According to HSE06, ZrAgCu (P6̄m2, No. 187) has a DOS within ~0.2 eV of EF of 0.557 states/eV per atom and an average Fermi velocity of 5.192 10⁵ m/s.
At the PBEsol+SOC level, Zn₃In (P6₃/mmc, No. 194) shows a DOS within ~0.2 eV of EF of 0.337 states/eV per atom.
According to r2SCAN-L, molybdenum mononitride (R3m, No. 160) (on the lattice of TiN) has a DOS within ~0.2 eV of EF of 0.426 states/eV per atom and an average Fermi velocity of 5.452 10⁵ m/s.
According to LAK, TiV₂Ru (F4̄3m, No. 216) (at 6 GPa) has a DOS within ~0.2 eV of EF of 1.194 states/eV per atom and an average Fermi velocity of 3.544 10⁵ m/s.
At the PBEsol level, MgLa₂InN (P4/mmm, No. 123) shows a DOS within ~0.2 eV of EF of 0.377 states/eV per atom, a shear modulus (VRH average) of 44.77 GPa, a Young's modulus E in the Hill approximation of 111.4 GPa, a stiffness matrix element C11 of 153.6 GPa, a stiffness matrix element C12 of 25.20 GPa and a stiffness matrix element C13 of 52.42 GPa.
According to HISS, Ta₂Mo₅ (I4/mmm, No. 139) has a DOS within ~0.2 eV of EF of 0.377 states/eV per atom.
At the MGGAC level, Sr₂Ru₄Ge₂AsP (Amm2, No. 38) (+2% biaxial strain in the (100) plane) (remark: doubtful) shows a DOS within ~0.2 eV of EF of 0.440 states/eV per atom.
At the rVV10 level, WN (P-62m) (on the lattice of TaN) shows a DOS within ~0.2 eV of EF of 0.954 states/eV per atom.
At the PBEsol level, C49 zirconium disilicide (-3% biaxial strain in the (001) plane) shows a DOS within ~0.2 eV of EF of 0.204 states/eV per atom, a strain energy of 24.38 meV atom⁻¹ and a direction-averaged in-plane stress σip (positive for tension) of -8.348 GPa.
At the GAM level, WMoRhCu (Pmmm, No. 47) (on the lattice of WMoRhPt) shows a DOS within ~0.2 eV of EF of 1.089 states/eV per atom, an average Fermi velocity of 3.149 10⁵ m/s, a direction-averaged Drude plasma frequency of 5.451 eV and a direction-averaged ρλ of 6.999 10⁻¹⁶ Ω m².
According to PBEsol, LaMnFePb2 (I-4m2) (remark: not the ground state) has a DOS within ~0.2 eV of EF of 1.018 states/eV per atom, a spin polarization near the Fermi level of -34.16 % and a highest spin moment of any atom of 3.487 μB.
According to r2SCAN, TiRhAg₂ (I4/mmm, No. 139) has a DOS within ~0.2 eV of EF of 0.415 states/eV per atom and an average Fermi velocity of 4.088 10⁵ m/s.
According to mBEEF, BaRh₃B₂ (P6/mmm, No. 191) (+2% biaxial strain in the (0001) plane, other dimensions held) has a DOS within ~0.2 eV of EF of 0.280 states/eV per atom, a strain energy of 13.56 meV atom⁻¹ and a direction-averaged in-plane stress σip (positive for tension) of 8.076 GPa.
At the r2SCAN+rVV10 level, Hf₂Ge (I4/mcm, No. 140) (+4.5% shear strain between [001] and [110]) shows a DOS within ~0.2 eV of EF of 0.324 states/eV per atom.
At the r2SCAN level, Nb₅Ga (P2/m, No. 10) (-1.5% uniaxial strain along [100]) shows a DOS within ~0.2 eV of EF of 0.867 states/eV per atom.
At the optB86b-vdW level, CaAuSb (P6₃mc, No. 186) (+2.4% uniaxial strain along [1-100], other dimensions held) shows a DOS within ~0.2 eV of EF of 0.067 states/eV per atom.